[r2SCAN meta-GGA] GaOsSc2 (No. 123): shortest Sc–Os distance = 2.78 angstrom, shortest Sc–Ga distance = 2.90 angstrom
[r2SCAN meta-GGA] AgNi3Ti8 (No. 123): shortest Ti–Ni distance = 2.60 angstrom, distance between nearest titanium atoms = 2.78 angstrom, shortest Ti–Ag distance = 2.90 angstrom
[r2SCAN+rVV10] Rb2BaNpTe4 (P2/m): shortest Np–Te distance = 3.04 angstrom, shortest Ba–Te distance = 3.42 angstrom, shortest Rb–Te distance = 3.56 angstrom
[r2SCAN meta-GGA] Zn2GaAl (Pmma): distance between nearest zinc atoms = 2.68 angstrom, shortest Zn–Ga distance = 2.75 angstrom, shortest Zn–Al distance = 2.78 angstrom
[r2SCAN+rVV10] PbTl2K2Cl6 (No. 12): shortest Pb–Cl distance = 2.90 angstrom, shortest K–Cl distance = 3.08 angstrom, shortest Tl–Cl distance = 3.17 angstrom
[r2SCAN meta-GGA] K5Li2NdF10 (Pnma): shortest Li–F distance = 1.79 angstrom, shortest Nd–F distance = 2.34 angstrom, shortest K–F distance = 2.56 angstrom
[r2SCAN meta-GGA] BaPt(BO3)2 (R-3): shortest B–O distance = 1.38 angstrom, shortest Pt–O distance = 2.01 angstrom, shortest Ba–O distance = 2.68 angstrom
[r2SCAN+rVV10] IrSr3Sb3 (No. 12): shortest Ir–Sb distance = 2.60 angstrom, distance between nearest antimony atoms = 2.86 angstrom, shortest Sr–Sb distance = 3.26 angstrom
[r2SCAN+rVV10] Rb6SbO5Cl (No. 216): shortest Sb–O distance = 1.88 angstrom, shortest Rb–O distance = 2.69 angstrom, shortest Rb–Cl distance = 4.00 angstrom
[r2SCAN+U] CaFeO3 (calcium ferrate(IV)) (No. 74): shortest Fe–O distance = 1.92 angstrom, shortest Ca–O distance = 2.33 angstrom
[r2SCAN+U] TiFeBiPbO6 (No. 44): shortest Ti–O distance = 1.74 angstrom, shortest Fe–O distance = 1.83 angstrom, shortest Bi–O distance = 2.27 angstrom, shortest Pb–O distance = 2.51 angstrom
[r2SCAN meta-GGA] SnPtGe (No. 216): shortest Pt–Ge distance = 2.71 angstrom, shortest Pt–Sn distance = 2.71 angstrom